1. Pd₄Te₃Br₄ [P1̄]: r²SCAN+rVV10 formation energy -0.4 eV/atom
2. BaSiN₂ [Cmce]: DFT-r2SCAN electronic permittivity 4.90, lowest optical vibration at Γ 78 cm⁻¹, highest vibration at Γ, with the longitudinal shift 1077 cm⁻¹
3. K₃AlSe₃ [P2₁/c]: DFT-HSE06 theoretical band gap 3.4 eV
4. La₃GaO₆ [Cmc2₁], interstitial Na atom (Naᵢ): the study of a defect (r²SCAN, against HSE06's band edges) defect's formation energy in mid-gap, under the growth that favours it 0.76 eV, interstitial's formation energy in mid-gap, from its element 0.23 eV